r2SCAN meta-GGA predicts that the (20-21) facet of Sr3Ca2As3 [P6_3/mcm, hexagonal] has an electron work function of 2.48 eV.

HSE06 hybrid DFT predicts that YMoN2 [Pnma, orthorhombic] has a computed energy gap of 0.00 eV.

r²SCAN+rVV10 gives Ta8W [P-31m] a mean atomic volume of 17.6 Å³ per atom.

r2SCAN meta-GGA gives the (110) facet of Ti2MnFe [Fm-3m, cubic] an electron work function of 4.43 eV.

the study of doping limits (r²SCAN, against HSE06's band edges) predicts that Li3Ga2N3 [P3m1, trigonal] has a p-type doping limit above the VBM of 1.82 eV, an E_CBM − E_pin for n-type doping of 0.26 eV and a min(n-type doping limit below CBM, p-type doping limit above VBM) of 0.26 eV.

r2SCAN meta-GGA predicts that the (100) facet of Re3TcGa2Al2Si4 [P4mm, tetragonal] has an electron work function of 4.23 eV.

HSE06 hybrid DFT predicts that MgIn2SiN4 [Pmn2_1, orthorhombic] has a net magnetization of 0.00 μB per atom.

r2SCAN meta-GGA predicts that the (010) surface of Cu2HgSiSe3S [Cm] has an adsorption energy of the undissociated H2 molecule with the r²SCAN meta-GGA of -0.05 eV.

HSE06 hybrid DFT predicts that ordered In0.5Al0.5Sb0.125As0.875 [P222_1, orthorhombic] has a computed Eg^SOC of 1.17 eV.

r2SCAN meta-GGA gives the (10-10) facet of Ta4AlC3 [P6_3/mmc, hexagonal] a surface energy of 2.17 J m⁻².

r2SCAN meta-GGA gives ternary skutterudite Rh2Ge3Se3 a shear modulus of elasticity of 68 GPa and an elastic modulus (E) of 169 GPa.

r2SCAN meta-GGA predicts that Ti2Ge3Si [C2] has a net magnetization of 0.00 μB per atom.

r2SCAN meta-GGA gives Li2Pd2B [P4/mbm, tetragonal] an E_form of -0.39 eV/atom.

r2SCAN meta-GGA gives ScH2Br [R-3m, rhombohedral] a D_calc of 3.87 g/cm³, a signed distance to the hull of all other phases (positive above) of -3 meV/atom and a cohesive energy (E_coh) of 3.57 eV/atom.

r²SCAN+rVV10 gives ScInB [P-3m1, trigonal] a mean atomic volume of 16.5 Å³ per atom.

HSE06 with spin-orbit coupling where it matters, at 300 K predicts that SrHPO4 [P212121] has a density of states effective mass for electrons mde with the HSE06 hybrid functional of 0.48 m_e.

r²SCAN+rVV10 gives Ca3MgSb2N6 [C2/m] a net magnetization of 0.00 μB per atom.

r2SCAN meta-GGA predicts that KSr2PbCuO4 [P-1, triclinic] has a mean atomic volume of 18.2 Å³ per atom.

HSE06 hybrid DFT gives Rb2MgCl4 [I4/mmm, tetragonal] a net magnetization of 0.00 μB per atom.

r2SCAN meta-GGA predicts that Sr5GdYAl(BO3)6 [P1] has an E_form of -3.10 eV/atom.

a learned potential, on a structure that the potential relaxed and DFT didn't predicts that Hf2SbN4 [Fd-3m, cubic] has a V_MLIP (MLIP-relaxed geometry, not DFT-relaxed) of 13.31 Å³ per atom, an energy of formation ΔEf from a machine-learned interatomic potential at the geometry optimized with that potential rather than DFT of -0.954 eV/atom and an energy relative to competing phases from a machine-learning potential, on a geometry optimized with the potential but not with DFT of 246 meV/atom.

HSE06 hybrid DFT gives Mg3Si2Te6 [P-31c, trigonal] a computed direct gap Eg^dir of 2.01 eV and a computed Eg^SOC of 1.77 eV.

r2SCAN meta-GGA gives the (-122) facet of Ag5CuV2O8 [P1, triclinic] a surface energy of 0.49 J m⁻².

r2SCAN meta-GGA predicts that the (110) facet of IrGe2 [P2/m, monoclinic] has a surface energy of 1.15 J m⁻².